DFT results

YHfNO₂ (I2₁2₁2₁, #24) / r2SCAN (remark: doubtful: two programs disagree under PBEsol) / highest zone-centre vibration of the computed cell: 853.3 cm⁻¹
CdP₂ (I4₁22, #98) / PBEsol / highest zone-centre vibration of the computed cell: 445.4 cm⁻¹